Calculated properties

| compound | case | functional | remark | A(¹¹B) principal value (smallest in magnitude) [MHz] | intermediate-magnitude principal value of the ¹¹B hyperfine tensor [MHz] | principal ¹¹B hyperfine coupling constant with the largest absolute value [MHz] | core-polarization correction to the ¹¹B Fermi-contact hyperfine coupling [MHz] |
|---|---|---|---|---|---|---|---|
| h-BN | vacancy on the B sublattice, at the measured lattice, charge -1, spin 1, about D3h symmetry, nucleus: B with 3 N at 1.43 to 1.45 Å, 3.81 Å from the atom with the most spin, mean of 3 alike | HSE06 hybrid DFT | in a test radical the isotropic part was over 25% off the all-electron value | -0.21 | -0.90 | -1.18 | 0.09 |